Crystal & Case & Functional & Remark & E$_{th}$ (thermochemical, 0 K) [eV] \\
\hline
dissociative ionization of gas-phase RuH(PF$_3$)$_4$ by electron impact to give Ru(PF$_3$)$_4$⁺ + H + 2e⁻ & - & ωB97M-V//ωB97X-D3(BJ) & not checked against measurements & 10.18 \\
dissociative attachment process e + Rh(O)H$_2$ → H⁻ + Rh(O)H in the gas phase & - & CCSD(T)//ωB97X-D3(BJ) & not checked against measurements; some of this molecule's thresholds have a large triples correction & 1.79 \\
the gas-phase dissociative electron attachment e⁻ + ReO3(OMe) → ReO3 + OCH3⁻ & - & PBE0-D3(BJ)//ωB97X-D3(BJ) & not checked against measurements & 2.73 \\
gas-phase dissociative electron capture by [CoCl$_2$(py)] producing Cl⁻ and neutral [CoCl(py)] & py: pyridine & B2GP-PLYP-D3(BJ)//ωB97X-D3(BJ) & not checked against measurements; spin-contaminated & 0.03 \\
reaction AuCl(PF$_3$)(g) + e⁻ → AuCl⁺(g) + PF$_3$(g) + 2e⁻ & - & r2SCAN-D4//ωB97X-D3(BJ) & not checked against measurements & 12.92 \\
the gas-phase dissociative ionization e⁻ + GeF(OH)2 → GeF(OH)⁺ + OH + 2 e⁻ & - & ωB97M-V//ωB97X-D3(BJ) & not checked against measurements & 12.47 \\
gas-phase dissociative electron attachment e⁻ + GeMe3(SiH3) → GeMe2(SiH3)⁻ + CH3 & - & CCSD(T)//ωB97X-D3(BJ) & not checked against measurements & 1.67 \\
gas-phase dissociative ionization e⁻ + Se(NHMe)2 → Se(NHMe) + NHMe⁺ (rearranged) + 2 e⁻ & - & CCSD(T)//ωB97X-D3(BJ) & not checked against measurements & 8.13 \\
the gas-phase ion-pair formation e⁻ + Ru(CO)4(PF3) → Ru(CO)3(PF3)⁻ + CO⁺ + e⁻ & - & r2SCAN-D4//ωB97X-D3(BJ) & not checked against measurements & 13.15 \\
the gas-phase dissociative ionization e⁻ + BCl3(NH3) → BCl3⁺ + NH3 + 2 e⁻ & - & CCSD(T)//ωB97X-D3(BJ) & not checked against measurements & 12.54 \\
the gas-phase dissociative ionization e⁻ + SiH2(SMe) → SiH2⁺ + SMe + 2 e⁻ & - & ωB97M-V//ωB97X-D3(BJ) & not checked against measurements & 11.65 \\
gas-phase dissociative electron attachment e⁻ + SnMe3(tBu) → SnMe3⁻ + tBu & - & PBE0-D3(BJ)//ωB97X-D3(BJ) & not checked against measurements & 0.94 \\
gas-phase dissociative electron attachment e⁻ + Ga(tBu) → Ga + tBu⁻ & - & r2SCAN-D4//ωB97X-D3(BJ) & not checked against measurements & 2.15 \\
dissociative electron attachment to gas-phase GeCl$_2$(OH$_2$) giving GeCl(OH$_2$)⁻ (a weakly bound complex of fragments) + Cl & - & CCSD(T)//ωB97X-D3(BJ) & not checked against measurements & 2.80 \\
fragmentation of an isolated Rh(CO)(PH$_3$) molecule into Rh(PH$_3$)⁻ and CO upon electron attachment & - & r2SCAN-D4//ωB97X-D3(BJ) & not checked against measurements; a ground state's spin is unsure & 1.52 \\
electron attachment to an isolated GeCl$_3$(OAc) molecule with dissociation into neutral GeCl$_3$ and the OAc⁻ anion & - & PBE0-D3(BJ)//ωB97X-D3(BJ) & not checked against measurements & 0.48 \\